First-principles data

With HSE06//r²SCAN+rVV10, we obtain for the reaction H(surface) + HF(g) → F(surface) + H2(g) on Si0.5Ge0.5(100)-(2×1) with one H on each dimer atom, after exchanging 1.6 H per nm² for F (cell area 1.23 nm²) (remark: r2SCAN+rVV10 missed its lab check on metals; one random arrangement of the alloy) an avg. reaction energy, zero to current coverage of -0.85 eV and a mean energy of reaction for raising the coverage from 0.8 per nm² to this value of -0.86 eV. With RPBE//r²SCAN+rVV10, we obtain for the reaction S(surface) + 1/2 Cl2(g) → Cl(surface) + 1/2 S2(g) on monolayer MoS2 with 2.9 S per nm² replaced by Cl (cell area 1.40 nm²) (remark: not checked against measurements) an avg. reaction energy, zero to current coverage of 1.61 eV. With (RPA+rSE)@PBEsol//r²SCAN+rVV10, we obtain for the reaction HF(g) → HF(surface, split or whole) on hydroxylated monoclinic HfO2(-111), with 2.3 terminal OH and 2.3 bridging OH per nm², after adsorbing 6.1 HF per nm² (1.31 nm² cell) (remark: not checked against measurements; a rebuilt layer, which a real surface needn't reach; rSE may overbind here) an avg. reaction energy, zero to current coverage of -1.61 eV. Calculations on the reaction 1/2 O2(g) → O(surface) on O-adsorbed Al(110) (θ = 2.2 O/nm², initially adsorbate-free surface) (cell area 0.90 nm²) with r²SCAN+rVV10 (remark: this method missed its lab check) yield an avg. reaction energy, zero to current coverage of -4.36 eV and a mean energy of reaction for raising the coverage from 1.1 per nm² to this value of -4.46 eV. With rev-vdW-DF2//r²SCAN+rVV10, we obtain for the reaction HCl(g) → Cl(surface) + 1/2 H2(g) on Cl-adsorbed Cu(100) (θ = 7.9 Cl/nm², initially adsorbate-free surface) (cell area 1.01 nm²) (remark: r2SCAN+rVV10 missed its lab check) an avg. reaction energy, zero to current coverage of -1.18 eV. With RPBE//r²SCAN+rVV10, we obtain for the reaction 1/2 H2(g) → H(surface) on initially bare Mo(110), after adsorbing 21.5 H per nm² (0.84 nm² cell) (remark: r2SCAN+rVV10 missed its lab check) an avg. reaction energy, zero to current coverage of -0.32 eV and a mean energy of reaction for raising the coverage from 14.3 per nm² to this value of 0.16 eV. With RPBE//r²SCAN+rVV10, we obtain for the reaction O(surface) + 2 HCl(g) → 2 Cl(surface) + H2O(g) on initially bare wurtzite ZnO(10-10), after replacing 4.5 O per nm² by 2 Cl each (1.34 nm² cell) (remark: not checked against measurements; a rebuilt layer, which a real surface needn't reach) an avg. reaction energy, zero to current coverage of -1.75 eV and a mean energy of reaction for raising the coverage from 3.0 per nm² to this value of -1.37 eV. Calculations on the reaction N(surface) + 3 HF(g) → 3 F(surface) + NH3(g) on rearranged, initially bare β-Si3N4(0001) with 0.7 N/nm² each replaced by 3 F (cell area 1.50 nm²) with r²SCAN+rVV10 (remark: not checked against measurements; a rebuilt layer, which a real surface needn't reach; its edge-sharing tetrahedra may be unusually reactive) yield an avg. reaction energy, zero to current coverage of -8.34 eV. With rev-vdW-DF2//r²SCAN+rVV10, we obtain for the reaction 1/2 H2(g) → H(surface) on initially unpassivated RuAl(110) with hydrogen adsorbed to an areal density of 12.0 atoms/nm² (cell area 1.00 nm²) (remark: r2SCAN+rVV10 missed its lab check; r2SCAN+rVV10's magnetism here may be an artefact) an avg. reaction energy, zero to current coverage of -0.59 eV and a mean energy of reaction for raising the coverage from 8.0 per nm² to this value of -0.35 eV. With HSE06//r²SCAN+rVV10, we obtain for the reaction HCl(g) → HCl(surface, split or whole) on rearranged form of amorphous InGaZnO4 with OH, after adsorbing 5.2 HCl per nm² (1.16 nm² cell) (remark: not checked against measurements; a rebuilt layer, which a real surface needn't reach; one patch of a glass that a learned potential made) an avg. reaction energy, zero to current coverage of -1.24 eV and a mean energy of reaction for raising the coverage from 3.4 per nm² to this value of -0.98 eV. Calculations on the reaction OH(surface) + HF(g) → F(surface) + H2O(g) on hydroxylated anatase TiO2(001), with 4.7 terminal OH per nm², after replacing 1.6 OH per nm² by F (1.28 nm² cell) with r²SCAN+rVV10 (remark: not checked against measurements; a rebuilt layer, which a real surface needn't reach) yield an avg. reaction energy, zero to current coverage of -0.43 eV and a mean energy of reaction for raising the coverage from 0.8 per nm² to this value of -0.40 eV. With rev-vdW-DF2//r²SCAN+rVV10, we obtain for the reaction 1/2 I2(g) → I(surface) on initially bare Ag(111), after adsorbing 4.6 I per nm² (0.86 nm² cell) (remark: r2SCAN+rVV10 missed its lab check) an avg. reaction energy, zero to current coverage of -1.56 eV and a mean energy of reaction for raising the coverage from 3.5 per nm² to this value of -1.59 eV. With rev-vdW-DF2//r²SCAN+rVV10, we obtain for the reaction HF(g) → HF(surface, split or whole) on fluorinated monoclinic ZrO2(001) at 7.5 bridging F per square nanometre, following adsorption of 3.7 HF per square nanometre (cell area 1.07 nm²) (remark: not checked against measurements) an avg. reaction energy, zero to current coverage of -1.36 eV and a mean energy of reaction for raising the coverage from 1.9 per nm² to this value of -1.32 eV. With rev-vdW-DF2//r²SCAN+rVV10, we obtain for the reaction H2O(g) → O(surface) + H2(g) on clean p(2×2)-reconstructed Ge(100) surface with asymmetric (buckled) dimers after uptake of 12.5 O atoms/nm² (cell area 1.28 nm²) (remark: r2SCAN+rVV10 missed its lab check on metals; a rebuilt layer, which a real surface needn't reach) an avg. reaction energy, zero to current coverage of -0.22 eV. With rev-vdW-DF2//r²SCAN+rVV10, we obtain for the reaction HCl(g) → HCl(surface, split or whole) on rearranged hydroxylated (OH-terminated) hexagonal La2O3(0001) surface at an adsorbed HCl coverage of 5.0 nm⁻² (cell area 1.20 nm²) (remark: not checked against measurements; a rebuilt layer, which a real surface needn't reach) an avg. reaction energy, zero to current coverage of -1.75 eV and a mean energy of reaction for raising the coverage from 3.3 per nm² to this value of -1.31 eV. Calculations on the reaction HI(g) → I(surface) + 1/2 H2(g) on (010)-oriented NiSi (Pnma axes, b shortest) with 7.1 iodine atoms per square nanometer adsorbed on its previously bare surface (cell area 1.13 nm²) with RPBE//r²SCAN+rVV10 (remark: not checked against measurements; a rebuilt layer, which a real surface needn't reach; the starting surface has a lower form) yield an avg. reaction energy, zero to current coverage of -0.84 eV. With rev-vdW-DF2//r²SCAN+rVV10, we obtain for the reaction 1/2 H2(g) → H(surface) on H-adsorbed Ir(100) (θ = 27.2 H/nm², initially adsorbate-free surface) (cell area 1.18 nm²) (remark: r2SCAN+rVV10 missed its lab check) an avg. reaction energy, zero to current coverage of -0.44 eV and a mean energy of reaction for raising the coverage from 20.4 per nm² to this value of -0.09 eV. Calculations on the reaction 1/2 I2(g) → I(surface) on initially unpassivated NiAl(110) with iodine adsorbed to an areal density of 1.1 atoms/nm² (cell area 0.92 nm²) with RPBE//r²SCAN+rVV10 (remark: r2SCAN+rVV10 missed its lab check) yield an avg. reaction energy, zero to current coverage of -1.08 eV. Calculations on the reaction HF(g) → HF(surface, split or whole) on Si(100)-(2×1) passivated with one H per dimer atom (two per dimer) at an adsorbed HF coverage of 1.7 per nm² (cell area 1.18 nm²) with r²SCAN+rVV10 (remark: this method missed its lab check on metals; a rebuilt layer, which a real surface needn't reach) yield an avg. reaction energy, zero to current coverage of -1.45 eV and a mean energy of reaction for raising the coverage from 0.8 per nm² to this value of -1.65 eV. With r²SCAN+rVV10, we obtain for the reaction HBr(g) → Br(surface) + 1/2 H2(g) on Br-adsorbed Ru(0001) (θ = 15.9 Br/nm², initially adsorbate-free surface) (cell area 0.76 nm²) (remark: this method missed its lab check; a rebuilt layer, which a real surface needn't reach) an avg. reaction energy, zero to current coverage of -0.76 eV. With RPBE//r²SCAN+rVV10, we obtain for the reaction O(surface) + 2 HBr(g) → 2 Br(surface) + H2O(g) on initially bare MgO(100) after substitution of 0.7 O per nm², each by 2 Br (cell area 1.41 nm²) (remark: not checked against measurements) an avg. reaction energy, zero to current coverage of -0.46 eV. With HSE06//r²SCAN+rVV10, we obtain for the reaction O(surface) + F2(g) → 2 F(surface) + 1/2 O2(g) on fluorinated rutile SnO2(110), with 4.7 terminal F and 4.7 bridging F per nm², after replacing 3.1 O per nm² by 2 F each (1.29 nm² cell) (remark: not checked against measurements; a rebuilt layer, which a real surface needn't reach; sensitive to the slab's thickness) an avg. reaction energy, zero to current coverage of -3.47 eV. With RPBE//r²SCAN+rVV10, we obtain for the reaction O(surface) + 2 HCl(g) → 2 Cl(surface) + H2O(g) on initially bare RuO2(110) after substitution of 7.7 O per nm², each by 2 Cl (cell area 1.18 nm²) (remark: not checked against measurements; a rebuilt layer, which a real surface needn't reach; its electronic state is in doubt) an avg. reaction energy, zero to current coverage of -0.42 eV and a mean energy of reaction for raising the coverage from 3.4 per nm² to this value of 0.29 eV. With (RPA+rSE)@PBEsol//r²SCAN+rVV10, we obtain for the reaction NH2(surface) + HBr(g) → Br(surface) + NH3(g) on AlN(0001) with every outermost Al singly capped (NH2:NH3 = 3:1), following NH2 → Br ligand exchange at 9.0 nm⁻² (cell area 1.00 nm²) (remark: not checked against measurements; a rebuilt layer, which a real surface needn't reach; the polar slab has an unscreened field) an avg. reaction energy, zero to current coverage of -0.39 eV. With RPBE//r²SCAN+rVV10, we obtain for the reaction 1/2 F2(g) → F(surface) on initially unpassivated TiN(100) with fluorine adsorbed to an areal density of 1.4 atoms/nm² (cell area 0.71 nm²) (remark: not checked against measurements) an avg. reaction energy, zero to current coverage of -4.14 eV. With HSE06//r²SCAN+rVV10, we obtain for the reaction HCl(g) → HCl(surface, split or whole) on initially bare bixbyite Y2O3(111), after adsorbing 4.6 HCl per nm² (1.94 nm² cell) (remark: not checked against measurements; a rebuilt layer, which a real surface needn't reach) an avg. reaction energy, zero to current coverage of -2.27 eV and a mean energy of reaction for raising the coverage from 3.1 per nm² to this value of -1.68 eV. Calculations on the reaction O(surface) + 2 HBr(g) → 2 Br(surface) + H2O(g) on initially bare In2O3(111) slab in the bixbyite structure with 3.4 O/nm² removed and 2 Br added in place of each (cell area 1.78 nm²) with RPBE//r²SCAN+rVV10 (remark: not checked against measurements; a rebuilt layer, which a real surface needn't reach) yield an avg. reaction energy, zero to current coverage of -1.69 eV and a mean energy of reaction for raising the coverage from 1.7 per nm² to this value of -1.09 eV. Calculations on the reaction NH2(surface) + 1/2 Cl2(g) → Cl(surface) + 1/2 N2(g) + H2(g) on rearranged form of α-cristobalite SiO2(101) with NH2, after replacing 3.7 NH2 per nm² by Cl (cell area 1.63 nm²) with RPBE//r²SCAN+rVV10 (remark: not checked against measurements; the surface is metastable, as it has a lower form) yield an avg. reaction energy, zero to current coverage of -0.44 eV. Calculations on the reaction Cl(g) → Cl(surface) on initially unpassivated GaAs(110) with chlorine adsorbed to an areal density of 17.7 atoms/nm² (cell area 1.35 nm²) with r²SCAN+rVV10 (remark: this method missed its lab check on metals; a rebuilt layer, which a real surface needn't reach) yield an avg. reaction energy, zero to current coverage of -2.81 eV. Calculations on the reaction O(surface) + 2 HF(g) → 2 F(surface) + H2O(g) on (010)-oriented α-phase MoO3 (initially adsorbate-free) with 2 F substituted per O removed, at 10.8 O removed per nm² (cell area 1.29 nm²) with rev-vdW-DF2//r²SCAN+rVV10 (remark: not checked against measurements; a rebuilt layer, which a real surface needn't reach; the slab may be too thin) yield an avg. reaction energy, zero to current coverage of -0.39 eV and a mean energy of reaction for raising the coverage from 7.0 per nm² to this value of -0.40 eV. Calculations on the reaction HF(g) → HF(surface, split or whole) on initially bare amorphous Al2O3, after adsorbing 9.9 HF per nm² (1.11 nm² cell) with r²SCAN+rVV10 (remark: not checked against measurements; a rebuilt layer, which a real surface needn't reach; one patch of a glass that a learned potential made; the slab may be too thin) yield an avg. reaction energy, zero to current coverage of -1.62 eV and a mean energy of reaction for raising the coverage from 7.2 per nm² to this value of -1.33 eV.